crystal & symmetry & case & method & remark & result & expt. \\
\hline
ordered Sn$_{0.5}$Si$_{4.5}$C & P3 & (0001) in-plane biaxial strain of +1% & DFT-PBE & - & calculated E$_{g}$^dir 1.193 eV & - \\
Sb$_{2}$Cr$_{2}$O$_{7}$ & Fd$\bar{3}$m & - & PBE+U & - & ΔH$_{f}$ -1.87 eV/atom & - \\
Th2CoAu3 & P-6m2 & - & MACE-MPA-0 (machine-learned potential) & - & ΔH$_{f}$ -0.48 eV/atom & - \\
BiMnO$_{3}$ & R3m & (11$\bar{2}$0) in-plane biaxial strain of -2% & DFT-PBE & - & c-axis length 7.000 Å; density 8.190 g/cm³; average distance from each atom to its closest neighbor 2.013 Å; smallest first-neighbour distance of oxygen 1.938 Å; longest center-to-vertex distance in the O coordination polyhedron 2.255 Å; lattice strain perpendicular to the (11$\bar{2}$0) planes 1.495 % & unstrained BiMnO3 (perovskite): density = 8.43 g/cm³ (from unit-cell volume) \\
TaRuN$_{2}$ & P$\bar{3}$m1 & - & DFT-PBE & - & compression modulus 305 GPa & - \\
V$_{2}$WMoTe$_{8}$ & Pmm2 & (010) in-plane biaxial strain of +1.5% & rev-vdW-DF2 & doubtful & density of states within about 0.4 eV of the Fermi energy 0.536 states/eV per atom; strain energy 4.626 meV per atom & - \\
Ba$_{2}$ZrSnO$_{6}$ & Fm$\bar{3}$m & constrained to the Ba$_{2}$TiSnO$_{6}$ lattice & WC & - & harmonic mean of the directional hole effective masses 1.132 m0 & - \\
LaYAl$_{2}$O$_{6}$ & R32 & (10$\bar{1}$0) in-plane biaxial strain of -0.75% & DFT-PBE & - & c-axis length 12.91 Å; density 5.866 g/cm³; average distance from each atom to its closest neighbor 1.994 Å; smallest first-neighbour distance of lanthanum 2.395 Å; longest center-to-vertex distance in the La coordination polyhedron 2.413 Å; lattice strain perpendicular to the (10$\bar{1}$0) planes 0.490 % & - \\
Ge$_{2}$N$_{2}$O & Imm2 & +3% uniaxial deformation along [010] & PBEsol+D3(BJ) & - & harmonic mean of the directional hole effective masses 1.488 m0; strain energy 4.721 meV per atom; uniaxial tensile stress (negative in compression) 3.892 GPa & - \\
Fe4SeTe3 & P4mm & -4.5% uniaxial strain along [100] & PBE+D3(BJ) & - & volume per atom 19.4 Å³/atom & - \\
WCrO$_{6}$ & - & isolated sheet & DFT-PBEsol & - & lowest q = 0 optical phonon frequency ν$_{opt}$ (minus sign if imaginary) -84.64 1/cm & - \\
RuSi$_{2}$ & Fm$\bar{3}$m & constrained to the CoSi$_{2}$ lattice & CHGNet 0.3.0 (machine-learned potential) & - & c$_{11}$ 11.51 GPa; c$_{12}$ 140.7 GPa; c$_{44}$ -364.9 GPa & - \\
Pb$_{2}$Sn$_{4}$SSe$_{5}$ & Cm & - & DFT (LDA) & doubtful: it includes the strain energy of another functional's geometry & ΔH$_{f}$ -0.45 eV/atom & - \\
SiGe15 & P3m1 & +1% biaxial strain in the (0001) plane & DFT-PBEsol & - & volume per atom 23.1 Å³/atom & - \\
ordered In$_{0.6}$Ga$_{0.4}$P & R3m & (0001) in-plane biaxial strain of -1.5% & DFT-PBEsol & - & volume per atom 22.7 Å³/atom & - \\
YInTe2Cl2 & - & sheet, +4.8% biaxial strain in its plane & DFT-PBE & doubtful & electron affinity χ 4.07 eV & - \\